Simulation summary

Gd:Hf0.5Zr0.5O2 in the antipolar Pbca phase, 12.5 cation% Gd, with compensating V_O on 3.12% of O sites, stress-free, Hf14Zr14Gd4O62 SQS supercell, one configuration | PBEsol (remark: not checked against measurements) | total energy relative to the ferroelectric orthorhombic phase (Pca21): 0.0 meV per formula unit
tetragonal (P42/nmc) Hf0.75Zr0.25O2 with uncompensated vacancies on 3.12% of the O sites, stress-free, one quasi-random Hf24Zr8O62 cell | LDA (remark: the same calculation in r2SCAN+rVV10 missed its lab check) | total energy relative to the ferroelectric orthorhombic phase (Pca21): 46.6 meV per formula unit
(Al, Nb):HfO2, antipolar orthorhombic Pbca, Al/(all cations) = 6.25%, Nb/(all cations) = 6.25%, stress-free, Hf28Al2Nb2O64 SQS supercell, one configuration | r²SCAN+rVV10 (remark: not checked against measurements) | total energy relative to the ferroelectric orthorhombic phase (Pca21): 0.6 meV per formula unit
monoclinic P21/c phase of ZrO2 with 3.12% of the O atoms removed for charge compensation and 12.5% of the cations replaced by Y, layer by layer, in adjacent cation planes normal to the b axis of the ferroelectric phase, fully relaxed Zr28Y4O62 supercell | LDA (remark: not checked against measurements; the polar phase is strongly distorted) | total energy relative to the ferroelectric orthorhombic phase (Pca21): -2.2 meV per formula unit
t-Hf0.5Zr0.5O2 (space group P42/nmc) co-doped with 12.5% La and 6.25% Ce on cation sites plus 3.12% compensating V_O per O site, stress-free, Hf13Zr13La4Ce2O62 SQS supercell, one configuration | PBEsol (remark: the same calculation in r2SCAN+rVV10 missed its lab check; the polar phase is strongly distorted; the tetragonal cell is distorted, and is tetragonal only on average) | total energy relative to the ferroelectric orthorhombic phase (Pca21): -13.3 meV per formula unit
monoclinic (P21/c) HfO2 with Ba on 9.38% of the cation sites and compensating vacancies on 4.69% of the O sites, stress-free, one quasi-random Hf29Ba3O61 cell | PBEsol (remark: not checked against measurements; a more distorted form of the stress-free polar phase is lower) | total energy relative to the ferroelectric orthorhombic phase (Pca21): -56.0 meV per formula unit
ZrO2 in the monoclinic P21/c phase with cation-site fractions of 3.12% Al and 3.12% Sc and a compensating O-site vacancy fraction of 1.56%, stress-free, Zr30AlScO63 SQS supercell, one configuration | r2SCAN (remark: not checked against measurements) | total energy relative to the ferroelectric orthorhombic phase (Pca21): -48.3 meV per formula unit
Ca:ZrO2 in the antipolar Pbca phase, 6.25 cation% Ca, with compensating V_O on 3.12% of O sites, stress-free, Zr30Ca2O62 SQS supercell, one configuration | r²SCAN+rVV10 (remark: not checked against measurements; the polar phase is strongly distorted) | total energy relative to the ferroelectric orthorhombic phase (Pca21): -13.7 meV per formula unit
Ti-doped antipolar orthorhombic Pbca ZrO2 with 3.12% of the cation sites occupied by Ti, stress-free, Zr31TiO64 SQS supercell, one configuration | r²SCAN+rVV10 (remark: not checked against measurements) | total energy relative to the ferroelectric orthorhombic phase (Pca21): -12.5 meV per formula unit
(In,Ta)-codoped HfO2 in the non-polar Pbcn phase, with In on 3.12% and Ta on 3.12% of cation sites, stress-free, Hf30InTaO64 SQS supercell, one configuration | PBEsol (remark: not checked against measurements) | total energy relative to the ferroelectric orthorhombic phase (Pca21): 52.3 meV per formula unit
(Gd, Nb):Hf0.5Zr0.5O2, antipolar orthorhombic Pbca, Gd/(all cations) = 12.5%, Nb/(all cations) = 12.5%, stress-free, Hf12Zr12Gd4Nb4O64 SQS supercell, one configuration | r2SCAN (remark: not checked against measurements) | total energy relative to the ferroelectric orthorhombic phase (Pca21): -6.3 meV per formula unit
Sb:ZrO2 in the antipolar Pbca phase, 18.8 cation% Sb, with compensating V_O on 4.69% of O sites, stress-free, Zr26Sb6O61 SQS supercell, one configuration | HSE06 on r²SCAN+rVV10 geometries (remark: not checked against measurements; a more distorted form of the stress-free antipolar phase is lower) | total energy relative to the ferroelectric orthorhombic phase (Pca21): 35.9 meV per formula unit
antipolar orthorhombic (Pbca) HfO2 with Sc on 18.8% of the cation sites and compensating vacancies on 4.69% of the O sites, stress-free, one quasi-random Hf26Sc6O61 cell | LDA (remark: not checked against measurements; the polar phase is strongly distorted; a more distorted form of the stress-free polar phase is lower) | total energy relative to the ferroelectric orthorhombic phase (Pca21): -7.9 meV per formula unit
HfO2 in the tetragonal P42/nmc structure with Gd replacing 12.5% of the cations, charge-balanced by vacancies on 3.12% of the O sites, stress-free, Hf28Gd4O62 SQS supercell, one configuration | PBEsol (remark: the same calculation in r2SCAN+rVV10 missed its lab check; the tetragonal cell is distorted, and is tetragonal only on average) | total energy relative to the ferroelectric orthorhombic phase (Pca21): -13.4 meV per formula unit
(Y, Ta)-codoped t-HfO2 (P42/nmc) with dopants on 3.12% and 3.12% of cation sites, respectively, stress-free, Hf30YTaO64 SQS supercell, one configuration | r2SCAN (remark: the same calculation in r2SCAN+rVV10 missed its lab check; the tetragonal cell has distorted in this method) | total energy relative to the ferroelectric orthorhombic phase (Pca21): 71.4 meV per formula unit
Be:ZrO2 in the antipolar Pbca phase, 6.25 cation% Be, with compensating V_O on 3.12% of O sites, stress-free, Zr30Be2O62 SQS supercell, one configuration | PBEsol (remark: not checked against measurements) | total energy relative to the ferroelectric orthorhombic phase (Pca21): 0.4 meV per formula unit